DFT results

FeGaN₂ in #122
functional: r2SCAN
formation energy: -0.34 eV atom⁻¹

Na₂OsF₇ in #62
functional: r2SCAN
formation energy: -2.40 eV atom⁻¹

CuTi₂SbO₆ in #1
functional: r²SCAN+rVV10
formation energy: -2.44 eV atom⁻¹

ZnNiBO4 in Pnma
functional: r²SCAN+U
formation energy: -1.82 eV atom⁻¹

Ta₄MnC₃ in #194
functional: r2SCAN
formation energy: -0.55 eV atom⁻¹

Ga₂GeO₅ in #58
functional: r²SCAN+U
formation energy: -2.06 eV atom⁻¹

PbMn₂F₆ in #31
functional: r²SCAN+U
formation energy: -2.77 eV atom⁻¹

GeSe₃S in #1
functional: r²SCAN+rVV10
formation energy: -0.19 eV atom⁻¹

Ag2HfVO5 in C2/c
functional: r²SCAN+U
formation energy: -2.23 eV atom⁻¹

V4MnNiIrSn in P1
functional: r2SCAN
formation energy: -0.32 eV atom⁻¹

Li6O2(O2) in C2/m
functional: r2SCAN
formation energy: -1.78 eV atom⁻¹

Y₅B in #63
functional: r2SCAN
formation energy: -0.13 eV atom⁻¹

ScB2C2 in Pbam
functional: r2SCAN
formation energy: -0.54 eV atom⁻¹

ScCoNi₃As₄ in #14
functional: r²SCAN+rVV10
formation energy: -0.53 eV atom⁻¹

RhCuZn₂ in #225
functional: r2SCAN
formation energy: -0.31 eV atom⁻¹

NiCuCd2Zn2 in Amm2
functional: r²SCAN+rVV10
formation energy: -0.10 eV atom⁻¹

MgSiO₃ in #148, ISPIN = 1
functional: r2SCAN
formation energy: -2.93 eV atom⁻¹
lab value: MgSiO3 (phase not stated): formation enthalpy -370.2 kcal/mol (298 K)

PrEuTiO₄ in #7
functional: r²SCAN+U
formation energy: -3.34 eV atom⁻¹

Ho₄Ga₂AlSi₂ in #38
functional: r2SCAN
formation energy: -0.78 eV atom⁻¹

SrSc₂O₂ in #129
functional: r2SCAN
formation energy: -2.50 eV atom⁻¹

Mo4Te3 in P21/m
functional: r²SCAN+rVV10
formation energy: -0.15 eV atom⁻¹

Ti₃Cr₃SnGeSi in #174
functional: r2SCAN
formation energy: -0.37 eV atom⁻¹

LaSmSiO₅ in #2
functional: r2SCAN
formation energy: -3.56 eV atom⁻¹

FeRu in #221, ISPIN = 1
functional: r2SCAN
formation energy: 0.81 eV atom⁻¹

Ta₃C in #71
functional: r2SCAN
formation energy: -0.34 eV atom⁻¹

CuBS2 in Pmc21
functional: r2SCAN
formation energy: -0.40 eV atom⁻¹

YAu₃O₃ in #1
functional: r2SCAN
formation energy: -1.43 eV atom⁻¹

BaAgAs in #194
functional: HSEsol
formation energy: -0.93 eV atom⁻¹

ZnAl₂S₄ in #4
functional: r²SCANh
formation energy: -1.11 eV atom⁻¹

zinc-blende BeO
functional: r2SCAN
formation energy: -2.97 eV atom⁻¹
lab value: BeO (bromellite, P63mc): formation enthalpy -145.7 kcal/mol

Cu₄HfO₄ in #54
functional: r2SCAN
formation energy: -1.53 eV atom⁻¹

Nb₃GaC in #63
functional: r2SCAN
formation energy: -0.58 eV atom⁻¹